Relaxed structures from a DFT study of the reaction SiH3Cl* → SiH3* + Cl* on Si-terminated NbSi2(10-12) precovered with 7.8 CH3O per nm²

They can include metastable forms and reference structures, such as a clean host or a free molecule. Learned potentials proposed many of the starting structures, and made any amorphous part.

A slab (C12H36Nb27O12Si60), relaxed in rev-vdW-DF2 with the first 45 atoms held:
147
Lattice="14.3393 0 0 -4.658 10.7008 0 0 0 27.5" pbc="T T F"
Si 10.837 1.617 6
Si 6.56 2.243 6.037
Si -0.275 5.184 6
Si 9.787 5.81 6.037
Si 2.952 8.751 6
Si -1.325 9.377 6.037
Si 13.782 0.504 6.487
Si 2.67 4.071 6.487
Si 5.897 7.638 6.487
Nb 8.364 0.541 6.881
Si 4.105 1.081 6.863
Nb 11.592 4.108 6.881
Si 7.332 4.648 6.863
Nb 0.479 7.674 6.881
Si 10.559 8.215 6.863
Nb 0.284 2.986 7.313
Nb 3.511 6.553 7.313
Nb 6.738 10.12 7.313
Nb 1.702 0.082 7.744
Nb 4.929 3.648 7.744
Nb 8.156 7.215 7.744
Si 9.119 3.031 7.763
Si -1.993 6.598 7.763
Si 1.234 10.165 7.763
Si 12.238 1.901 8.138
Si 1.126 5.468 8.138
Si 4.353 9.035 8.138
Si 6.803 2.023 8.588
Si 2.526 2.649 8.626
Si 10.03 5.59 8.588
Si 5.753 6.216 8.626
Si -1.082 9.157 8.588
Si 8.981 9.783 8.626
Si 9.748 0.911 9.076
Si -1.364 4.478 9.076
Si 1.863 8.045 9.076
Nb 4.331 0.947 9.47
Si 0.071 1.487 9.451
Nb 7.558 4.514 9.47
Si 3.298 5.054 9.451
Nb 10.785 8.081 9.47
Si 6.525 8.621 9.451
Nb 10.589 3.393 9.901
Nb -0.523 6.96 9.901
Nb 2.704 10.526 9.901
Nb 12.022 0.495 10.312
Si 5.106 3.442 10.342
Nb 0.912 4.069 10.316
Si 8.329 7.004 10.326
Nb 4.137 7.627 10.315
Si -2.781 10.555 10.299
Si 8.221 2.264 10.697
Si 11.461 5.865 10.702
Si 0.354 9.429 10.671
Si 12.834 3.062 11.248
Si 5.981 6 11.223
Si 1.697 6.632 11.235
Si 9.177 9.564 11.237
Si 2.725 2.464 11.307
Si 4.919 10.197 11.277
Si 5.699 1.354 11.708
Si 8.952 4.922 11.717
Si -2.172 8.454 11.745
Nb 0.33 1.403 12
Nb 3.543 4.994 11.963
Nb 6.745 8.539 11.989
Si 10.441 1.897 12.134
Si -0.692 5.459 12.126
Si 2.534 9.093 12.108
Nb 3.386 0.161 12.342
Nb 9.842 7.324 12.41
Nb 6.557 3.778 12.506
Nb 0.109 8.049 12.81
Nb 7.951 0.862 12.866
Nb 11.237 4.436 12.858
Si 4.148 7.525 12.94
Si 12.091 0.332 12.956
Si 1.028 3.948 12.959
Si -3.639 9.929 13.112
Si 7.476 6.418 13.152
Si 4.162 2.793 13.282
Si 8.934 3.218 13.462
Si 1.009 10.406 13.54
Si -2.157 6.786 13.639
Si 13.438 1.951 14.124
Si 2.288 5.719 14.061
Si 5.495 9.143 14.108
O 10.094 8.759 14.222
O 6.815 5.255 14.283
O 7.488 2.541 14.369
O 12.532 3.373 14.549
O 1.246 7.071 14.526
O 4.562 10.565 14.57
O 9.831 3.967 14.704
O 3.867 2.624 14.939
H 5.18 6.321 15.026
H 10.191 1.617 15.184
H -0.681 4.997 15.227
O -2.345 7.007 15.315
H 2.623 8.451 15.291
H 2.216 1.418 15.391
C 5.9 5.561 15.352
H 8.375 9.073 15.351
H 3.814 0.611 15.515
C 9.447 8.867 15.492
C 9.78 0.693 15.617
O -0.393 1.417 15.636
C -1.321 4.199 15.633
H 5.341 4.656 15.611
O 2.843 5.329 15.588
C 1.71 7.92 15.607
O 5.982 8.635 15.641
C 3.272 1.562 15.675
C 6.997 2.401 15.728
H -1.288 8.783 15.658
H 5.962 2.76 15.761
H 0.923 8.653 15.82
C 9.524 4.745 15.874
H 8.478 5.075 15.856
H 10.187 5.621 15.886
H 7 1.332 15.982
H 9.572 7.905 16.01
H 10.592 0.159 16.123
H 12.159 4.645 16.145
H 9.919 9.673 16.072
H 1.636 3.724 16.159
H 6.47 5.941 16.216
C -1.677 7.895 16.191
H 8.995 0.928 16.347
H -0.729 3.601 16.335
H 7.632 2.967 16.422
H 1.922 7.317 16.5
C 2.104 4.63 16.575
H 3.323 1.824 16.745
H -0.837 7.383 16.695
H 4.622 7.491 16.737
H 12.758 0.192 16.825
C 13.118 1.233 16.777
H 12.239 1.901 16.773
H 9.709 4.125 16.768
C 5.135 8.468 16.772
H 4.363 9.252 16.841
H 1.308 5.265 17.012
H -2.388 8.237 16.961
H 2.797 4.335 17.378
H -0.626 1.442 17.681
H 5.759 8.51 17.679
